Within CCSD(T)//PBE0-D3(BJ), the gas-phase reaction Hf(NiPr2)(OMe)3 → Hf(NHiPr)(OMe)3 + propene (remark: not checked against measurements) is found to have an activation enthalpy at 298 K (one step) of 281.3 kJ/mol.
Within rev-vdW-DF2, Sc(acac)2 adsorbed on Sc/Si-terminated ScSi(010) (axes c < a < b) (acac: acetylacetonate) (remark: the program warned about an electronic state) is found to have a shortest bond from adsorbate Sc to surface Si of 2.75 Å, a shortest bond from adsorbate Sc to surface Sc of 3.27 Å, a shortest bond from adsorbate O to surface Sc of 2.00 Å, a shortest bond from adsorbate C to surface Sc of 2.48 Å, a longest C-C bond length within the adsorbate of 1.52 Å and a longest Sc-O bond length within the adsorbate of 2.23 Å.
Within RPBE//r²SCAN+rVV10, the reaction O(g) → O(surface) on 4H-SiC(0001), with one H on each top Si atom, after adsorbing 12.2 O per nm² (surface area of 0.98 nm² per cell) (remark: r2SCAN+rVV10 missed its lab check on metals; a rebuilt layer, which a real surface needn't reach; on the hexagonally stacked one of this polytype's two terraces) is found to have a mean reaction energy (from zero up to this coverage) of -6.70 eV.
Slip by 1/3[-1-123] on (11-22) in hexagonal Be [P6₃/mmc, #194] was studied in LDA on r²SCAN geometries (remark: not checked against measurements), where its unstable stacking fault energy (also relaxed sideways) equals 1958 mJ/m².
A Cl atom (in ClMoO2; bonded to Mo) of reacted MoO2Cl2 (split into ClMoO2 (on Ge and Si) and Cl (on Si)) on (100)-oriented Si₀.₅Ge₀.₅ with a bare surface (tilted dimers, p(2×2) superstructure) (coverage = 0.82/nm2) was studied in HSE06 ΔSCF on r²SCAN+rVV10 geometries (remark: its lab check passed, but had no case like this; one random arrangement of the alloy; other products may be lower; less sure, as electrons probably drifted into a level that the hole pulls down), where its core-level Cl 2p3/2 binding energy (from the vacuum level of the adsorbate-free surface, calibrated to one measured line) equals 204.00 eV.
Within r²SCAN ΔSCF on r²SCAN+rVV10 geometries, a surface Ge atom (bonded to 4 Ge, and to Mo of the adsorbate; 1.8 Å below the adsorbate-free surface's top heavy atom) beside the adsorbed product of the step MoO2Cl2 → MoO2Cl* + Cl* on clean Ge(100)-p(2×2) with buckled dimers (coverage = 0.78/nm2) (remark: its lab check passed, but had no case like this; a 3p hole stands in for the 3d one; the product may have lower forms) is found to have a core-level Ge 3d5/2 binding energy (from the vacuum level of the adsorbate-free surface, calibrated to one measured line) of 33.78 eV, a core-level Ge 3d5/2 binding-energy shift (relative to the substrate's own line) of -0.02 eV, an initial-state part of the Ge 3d5/2 shift (relative to the substrate's own line) of 0.02 eV and a final-state (screening) part of the Ge 3d5/2 shift (relative to the substrate's own line) of -0.04 eV.
The reaction Hf(NEtMe)4 → Hf(NEtMe)3* + NEtMe* (with further changes of bonds; Hf(NEtMe)4 = tetrakis(ethylmethylamido)hafnium) on OH-terminated wz-CoO(0001), 5.7 bridge-bonded OH per nm², a model for cobalt's native oxide (A = 1.40 nm² per cell) was studied in HSE06-D3(BJ)//r²SCAN+rVV10 (remark: r2SCAN+rVV10 missed its lab check on barriers; a higher saddle may lie on the way), where its transition-state energy (relative to the separated reactants) equals -1.35 eV.
Within transition-state theory on ωB97M-V//r²SCAN+rVV10, the reaction NH2* + H* → NH3(g) (recombinative desorption) at two neighbouring top atoms (Ga-NH2 and Ga-H) on Al₀.₂₅Ga₀.₇₅N(0001) surface with spectator H adatoms away from the reaction site (H adatoms at 0.75 per surface atom, 1.04 nm² cell) (remark: r2SCAN+rVV10 missed its lab check on barriers; one random arrangement of the alloy; the products lie above the transition state; the surface rearranged as it relaxed) is found to have a log10 of the rate constant of crossing the barrier in s⁻¹ (700 °C) of 4.4, a log10 of the rate constant of crossing the barrier in s⁻¹ (900 °C) of 6.0 and a log10 of the rate constant of crossing the barrier in s⁻¹ (1100 °C) of 7.1.
fluorine interstitial (F_i) in amorphous In-Zn oxide with In:Zn = 1:3 (site occupied as fluoride at defect charge -1, F lying 2.15 Å from one In and 2.16 and 2.24 Å from two Zn cations, electron chemical potential at the CBM, ½F₂ reference state) was studied in hybrid DFT (HSE06) (remark: a learned potential made the glass; not checked against measurements; one site in one model), where its formation energy (charge -1) equals -2.82 eV.
Within transition-state theory on r²SCAN+rVV10 (no better than guessing on published processes), the initial uptake of tetrakis(dimethylamido)zirconium after the inhibitor bis(dimethylamino)dimethylsilane (100 Pa; a layer with a one-molecule gap in each cell wherever it stays) on adsorbate-free Cu(111) paired with hydroxylated monoclinic-phase ZrO₂(1̄11) bearing 4.5 bridging OH per square nanometre (precursor partial pressure 10 Pa) (remark: this method missed its lab check on sticking probabilities; first steps on ideal surfaces, not a film's selectivity; this approach missed its lab check on selectivity; uptake on Cu(111) may be too high) is found to have a log10 of the uptake rate on Cu(111) over that on ZrO2 (150 °C) of 0.0 and a log10 of the uptake rate on Cu(111) over that on ZrO2 (250 °C) of 0.0.
the ligand redistribution HfCl₄(g) + Zn(C₂H₅)₂(g) → Hf(C₂H₅)Cl₃(g) + Zn(C₂H₅)Cl(g) was studied in ωB97X-D3(BJ), where its Hf-Cl distance (reacting bond in the first reactant) equals 2.31 Å, its Hf-Cl Mayer bond order (reacting bond in the first reactant) equals 1.17, its Hirshfeld charge on the Hf in the first reactant equals 0.66 e, its Zn-C distance (reacting bond in the second reactant) equals 1.96 Å, its Zn-C Mayer bond order (reacting bond in the second reactant) equals 0.97 and its Hirshfeld charge on the Zn in the second reactant equals 0.48 e.
Zn_i in amorphous LaAlO₃ (q = +2, midgap Fermi level, mean over the most stable site in each supercell) was studied in DFT (r2SCAN) (remark: not checked against measurements; a learned potential made the glass), where its solution energy (against bulk Zn) equals -0.19 eV and its solution energy (against a free Zn atom) equals -1.67 eV.
Within rev-vdW-DF2 with HSE06 band edges, Sb on the Se site in gamma-InSe [R3m, #160] (at the 3a Wyckoff position, CN = 3 (In), d_avg = 2.65 Å, Δμ_i = 0 for all exchanged species, referenced to the pure elements) (remark: not checked against measurements) is found to have a formation energy with Fermi level in mid gap of 1.70 eV and a most stable charge with Fermi level in mid gap of -1 e.
MoO2Br2 adsorbed on TiN(111), with a full layer of O in the places of the next N, and H on one O in three (0.93 nm² cell) was studied in RPBE//r²SCAN+rVV10 (remark: not checked against measurements; crowded by its periodic images; the adsorbed molecule is an ion), where its molecular adsorption energy (negative if bound) equals -0.11 eV.
Within PBEsol ΔSCF on r²SCAN+rVV10 geometries, a Cl atom (bonded to Zr; Cl-Zr 2.34 Å; one of 2 alike) of intact adsorbed ZrCl4 on amorphous SiO2 with 4.1 Si-CH3 per nm² (coverage 0.69 per nm²) (remark: its lab check passed, but had no case like this; one small patch, and a learned potential made the glass; at best metastable, as a reacted form is lower) is found to have a core-level Cl 2p3/2 binding energy (from the vacuum level of the adsorbate-free surface, calibrated to one measured line) of 203.66 eV.
The jump of one solute Ta atom into a neighboring Nb vacancy in Nb [Im-3m] (2.86 Å jump with fractional vector 0.5, 0.5, 0.5) was studied in r²SCAN + a wind-force scattering model (remark: this method missed its lab check; its sign is often wrong in transition metals), where its electron-wind coefficient K, the wind's effective charge times the resistivity (negative if pushed along the electron flow) (current along the jump) equals 103 μΩ cm.
C at the coincidence interface of Cu(111) with Ti(0001) (one solute atom per 0.66 nm², matched at 4:3 surface cells, rotated by 30°, Ti strained by -0.6% and -0.6%) was studied in DFT (r2SCAN) (remark: this method missed its lab check; an idealized interface, with no sites tried inside the Ti; a lower, rearranged form isn't counted; the conductor would break within itself first), where its Rice-Wang change in the work of separation per solute atom (negative if embrittling) (solute on the Cu fracture surface) equals 1.99 eV and its change in the work of separation per area (solute on the Cu fracture surface) equals 0.48 J/m².
Within ωB97M-V//ωB97X-D3(BJ), the gas-phase oxidative-addition pathway from PtCl₂(CO) + HCl to PtHCl₃(CO) (remark: this method missed its lab check on transition metals' reaction enthalpies) is found to have a reaction enthalpy at 298 K of 5.0 kJ/mol, a Gibbs energy of reaction at 100 °C and 1 bar of 57.6 kJ/mol, a Gibbs energy of reaction at 200 °C and 1 bar of 71.6 kJ/mol, a Gibbs energy of reaction at 300 °C and 1 bar of 85.5 kJ/mol and a Gibbs energy of reaction at 400 °C and 1 bar of 99.1 kJ/mol.
the gas-phase reaction GeCl3(OH) → GeCl3 + OH was studied in ωB97M(2)//PBE0-D3(BJ) (remark: not checked against measurements), where its bond dissociation enthalpy at 298 K equals 416.6 kJ/mol.
Within ωB97M-V//PBE0-D3(BJ), the gas-phase reaction Ni(Me-amd)2 + H2O → Ni(OH)(Me-amd) + HMe-amd (Me-amd: N,N'-dimethylacetamidinato) (remark: not checked against measurements; unsure, as CCSD(T) disagrees) is found to have a reaction enthalpy at 298 K of 62.2 kJ/mol, a Gibbs energy of reaction at 298 K and 1 bar of 44 kJ/mol, a Gibbs energy of reaction at 500 K and 1 bar of 27 kJ/mol and a Gibbs energy of reaction at 700 K and 1 bar of 10 kJ/mol.
Within rev-vdW-DF2, vanadium incorporated in place of zirconium in a single 1T-ZrS₂ layer in vacuum (remark: not checked against measurements) is found to have a formation energy when neutral (from bcc V and hcp Zr) of 2.93 eV.
Within ωB97M-V/SMD//B3LYP-D4, the aqueous etch step in which OH⁻ breaks the Si-O bond of the Zr-silicate cluster Si(OH)₃-OZr(OH)₃ (associative pathway, 3 additional explicit waters, etchant concentration 1 mol/L) (remark: this method missed its lab check; in ωB97M-V/SMD it lies below a neighboring minimum, so is no barrier from that side; includes the metal's uptake of water; the metal may hold too few waters; forms with a further bridge, which can be much lower, were left out) is found to have a Gibbs energy of the second transition state relative to the separated reactants (H transfer, 25 °C) of -7.0 kJ/mol.
Within r²SCAN+rVV10, the reaction 1/2 O2(g) → O(surface) on O-covered Rh(100) at a coverage of 7.0 O atoms/nm², starting from the clean surface (surface area of 1.15 nm² per cell) (remark: this method missed its lab check; its electronic state is in doubt) is found to have a mean reaction energy (from zero up to this coverage) of -2.16 eV and a mean reaction energy (from 3.5 per nm² up to this coverage) of -1.98 eV.
The reaction Ru(EtCp)2 → C14H17Ru* + H* (by C-H scission; Ru(EtCp)2 = bis(ethylcyclopentadienyl)ruthenium) on Co(0001) (clean surface) (A = 0.84 nm² per cell) was studied in r²SCAN+rVV10 (remark: this method missed its lab check on barriers; crowded by its periodic images; the saddle may be that of another motion), where its transition-state energy (relative to the separated reactants) equals -0.61 eV.